DFT results

formula  system  functional  average dynamical charge of Hf, Born (transverse) [e]  average dynamical charge of O, Born (transverse) [e]  average dynamical charge of Se, Born (transverse) [e]
polar orthorhombic (Pca21) HfO2 with Se on 1.56% of the anion sites  stress-free, Hf32O63Se cell  r2SCAN+rVV10  5.21  -2.62  -1.60